DFT results

We ran r2SCAN meta-GGA on TaN on amorphous Al2O3 (remark: a learned potential made the glass) and found that its work function of the separated electrode is 3.85 eV and its W_sep (unrelaxed) is 2.03 J/m2.

We ran r2SCAN meta-GGA on a Bi3Zr gate on a-Al2O3 (remark: a learned potential made the glass) and found that its work function of the separated electrode is 4.04 eV and its W_sep (unrelaxed) is 0.446 J/m2.

When a Tl3Hf gate on a-Al2O3 is calculated with r2SCAN meta-GGA (remark: a learned potential made the glass), the work function of the separated electrode is 3.65 eV and the W_sep (unrelaxed) is 0.589 J/m2.

When Mo3Zr on amorphous Al2O3 is calculated with r2SCAN meta-GGA (remark: a learned potential made the glass), the work function of the separated electrode is 3.57 eV and the W_sep (unrelaxed) is 2.66 J/m2.